Simulation summary

According to r2SCAN+rVV10 + harmonic transition-state theory on rescaled r2SCAN geometries and vibrations, interstitial nitrogen (N<sub>i</sub>) diffusion in tungsten [Im-3m, No. 229] (p(NH<sub>3</sub>) = p(H<sub>2</sub>) = 1 bar, assuming a dilute solution and no compound formation) (remark: the same calculation in r2SCAN missed its lab check on diffusivities) has a log10 permeability in atoms/(m·s) at 100 °C of -16.1, a log10 permeability in atoms/(m·s) at 400 °C of 1.7 and a log10 permeability in atoms/(m·s) at 800 °C of 10.1.
According to r2SCAN + harmonic transition-state theory, Cl migration by the interstitial mechanism in TaC [Fm-3m] (at rest Cl takes a site of C and pushes that atom out, under 1 bar of Cl2, as if the solution stayed dilute and no compound formed) (remark: not checked against measurements; the small cell strains the interstitial, raising its energy; the small cell strains the saddle, raising its energy; a lower path may have been missed) has a log10 permeability in atoms/(m·s) at 100 °C of -141.9, a log10 permeability in atoms/(m·s) at 400 °C of -70.9 and a log10 permeability in atoms/(m·s) at 800 °C of -37.9.
At the r2SCAN+rVV10 + harmonic transition-state theory on rescaled r2SCAN geometries and vibrations level, interstitial oxygen (O<sub>i</sub>) diffusion in titanium disilicide [Fddd, No. 70] (a < b < c, along the fastest direction [100], p(H<sub>2</sub>O) = p(H<sub>2</sub>) = 1 bar, assuming a dilute solution and no compound formation) (remark: not checked against measurements; reaching this path from the most stable site may cost more) shows a log10 permeability in atoms/(m·s) at 100 °C of -2.6, a log10 permeability in atoms/(m·s) at 400 °C of 7.6 and a log10 permeability in atoms/(m·s) at 800 °C of 12.5.
According to RPBE + harmonic transition-state theory on rescaled r2SCAN geometries and vibrations, N migration by the interstitial mechanism in V [Im-3m] (under 1 bar of N2, as if the solution stayed dilute and no compound formed) (remark: the same calculation in r2SCAN missed its lab check on diffusivities; run without spin, though r2SCAN would give the crystal moments; beyond the dilute limit, so only a formal value) has a log10 permeability in atoms/(m·s) at 100 °C of 32.4, a log10 permeability in atoms/(m·s) at 400 °C of 26.0 and a log10 permeability in atoms/(m·s) at 800 °C of 23.1.